At the r2SCAN meta-GGA level, Sr2MnWO6 [P21/c] (remark: not the ground state) shows a Debye characteristic temperature from elastic data of 439.2 K.